## Mn₃Co₃Ni₂ (Immm), under biaxial strain of +3% in the (100) plane, other dimensions fixed
HSE12s results
computed VBM–CBM gap: 0.00 eV

## Ti₂FeAuCo₂Al₂ (P4̄m2), (001) plane strained biaxially by +0.75%
DFT-r2SCAN results
computed VBM–CBM gap: 0.00 eV

## LiHg₂InSe₂S₂ (P4̄), (001) plane strained biaxially by +2%
DFT-HSE06 results
computed VBM–CBM gap: 1.47 eV

## InSbTe₂ (C2/m)
SOGGA results
computed VBM–CBM gap: 0.00 eV

## PbVO₃ (P2₁/m), treated as non-magnetic
DFT-HSE06 results
computed VBM–CBM gap: 0.00 eV

## Pt2Pd5 (C2/m), +2% biaxial strain in the (001) plane
DFT-r2SCAN results
computed VBM–CBM gap: 0.00 eV

## ordered Sn₀.₆₂₅Ge₀.₃₇₅O (P4mm), P4mm-type order, 17% pairs of dissimilar atoms
SCAN results
remark: doubtful: the gap is so narrow that the bands may be crossed or inverted
computed VBM–CBM gap: 0.09 eV

## LuYMg6 (P4/mmm)
DFT (LDA) results
computed VBM–CBM gap: 0.00 eV

## Ga₂TeSe₂ (P1)
AM05 results
computed VBM–CBM gap: 1.19 eV

## scheelite SrWO₄, [001]–[100] shear strain: +1.5%
DFT-HSE06 results
computed VBM–CBM gap: 5.95 eV

## La₂P₄O₈BrCl (I4/mmm)
M06-SX results
computed VBM–CBM gap: 0.74 eV

## CaAl₂ZrO₆ (R32)
QSGW results
computed VBM–CBM gap: 6.74 eV

## Sn₂Zn₄SSe₅ (Cm)
DFT-HSE06 results
computed VBM–CBM gap: 1.81 eV

## SiGe (Pmma)
DFT-HSE06 results
computed VBM–CBM gap: 0.92 eV
measured: Si0.5Ge0.5 (alloy, amorphous): optical gap = 1.45 eV (film, hydrogenated a-Si,Ge:H, about 50 at.% Ge, glow discharge, Tauc plot)

## KFeF6 (R-3)
DFT-HSE06 results
computed VBM–CBM gap: 3.44 eV

## AlGeTe₃ (P3̄1m)
DFT (LDA) results
computed VBM–CBM gap: 0.88 eV